First-principles data

Compound	Space group	System	Method	Remark	²⁷Al isotropic hyperfine coupling constant [MHz]	Axial part b of the aluminum-27 hyperfine interaction (A∥ = A_iso + 2b) [MHz]
alpha-Al2O3	No. 167	complex formed by a missing O atom and a Cl-on-O substitution, charge 0, spin 1/2, about C1 symmetry, nucleus: Al with 2 O at 1.85 to 1.93 Å and 1 Cl at 2.27 Å, with the most spin	HSE06	the isotropic part lacks core polarization	16.2	43.1